DFT results

the reaction CCHCHC* → CHCHC* + C* on Rh(100)
functional: harmonic transition-state theory on RPBE//rev-vdW-DF2
log10 of the forward rate constant in s⁻¹ (200 °C): -1.2
log10 of the forward rate constant in s⁻¹ (300 °C): 1.3
log10 of the forward rate constant in s⁻¹ (400 °C): 3.0
log10 of the backward rate constant in s⁻¹ (300 °C, per site at unit coverages): 1.7

the reaction CoF2* → CoF* + F* on Co/Si-terminated CoSi2(110)
functional: harmonic transition-state theory on r²SCAN+rVV10//rev-vdW-DF2
remark: the same calculation in rev-vdW-DF2 missed its lab check on barriers
log10 of the forward rate constant in s⁻¹ (200 °C): 9.0
log10 of the forward rate constant in s⁻¹ (300 °C): 9.9
log10 of the forward rate constant in s⁻¹ (400 °C): 10.4
log10 of the backward rate constant in s⁻¹ (300 °C, per site at unit coverages): -1.0

dissociation of adsorbed Mo((CH$_3$)$_3$CN)2Cl$_2$ into Mo((CH$_3$)$_3$CN)2Cl* plus Cl* on molybdenum ((110) facet) preloaded with 24.0 B per square nanometre, slab area 1.75 × 10⁻¹⁴ cm² per cell
functional: harmonic transition-state theory on RPBE//rev-vdW-DF2
remark: an adsorbed state may be short-lived; the barrier may be far too high, as the path may not begin at the reactant's lowest pose; the search may have missed a lower arrangement of the layer; no saddle was found on the path; may be too fast, as any rise to the separated fragments isn't counted
log10 of the forward rate constant in s⁻¹ (200 °C): 9.1
log10 of the forward rate constant in s⁻¹ (300 °C): 10.3
log10 of the forward rate constant in s⁻¹ (400 °C): 11.1

the reaction Ni(CH2CHCH2)2* → Ni(CH2CHCH2)(CH2CHCH)* + H* on Ni/Si-terminated NiSi(111) precovered with 5.2 I per nm², 1.16 nm² cell
functional: harmonic transition-state theory on RPBE//rev-vdW-DF2
remark: the layer rearranges into a higher form than its reference, and a lower one may exist; may be too fast, as any rise to the separated fragments isn't counted; the reactant is unbound in this method, so this means little
log10 of the forward rate constant in s⁻¹ (200 °C): 3.8
log10 of the forward rate constant in s⁻¹ (300 °C): 5.5
log10 of the forward rate constant in s⁻¹ (400 °C): 6.7

the reaction Ru(dmpd)2* + O* → Ru(dmpd)* + CH3C(CH2)CHC(CH2)(CH3)O* on Ru(10-15) precovered with 5.9 O per nm², 1.69 nm² cell, dmpd: 2,4-dimethylpentadienyl
functional: harmonic transition-state theory on RPBE//rev-vdW-DF2
remark: the layer rearranges into a higher form than its reference, and a lower one may exist; the search may have missed a lower arrangement of the layer; DFT didn't follow the whole path; may be too fast, as any rise to the separated fragments isn't counted
log10 of the forward rate constant in s⁻¹ (200 °C, per site at unit coverages): 4.9
log10 of the forward rate constant in s⁻¹ (300 °C, per site at unit coverages): 6.7
log10 of the forward rate constant in s⁻¹ (400 °C, per site at unit coverages): 7.9

Ir(Me-amd)(CO)$_2$* → Ir(CH$_3$NC(CH$_3$)NCH$_2$)(CO)$_2$* + H* over Ir(111) at 5.0 preadsorbed C$_2$H$_5$ per nm², 1.61 nm² cell, Me-amd: N,N'-dimethylacetamidinate
functional: harmonic transition-state theory on optB88-vdW//rev-vdW-DF2
remark: the same calculation in rev-vdW-DF2 missed its lab check on clean surfaces' barriers; may be too fast, as any rise to the separated fragments isn't counted
log10 of the forward rate constant in s⁻¹ (200 °C): 5.4
log10 of the forward rate constant in s⁻¹ (300 °C): 6.9
log10 of the forward rate constant in s⁻¹ (400 °C): 7.9
log10 of the reaction probability per collision from the gas (300 °C, if the layer doesn't block it): -3.7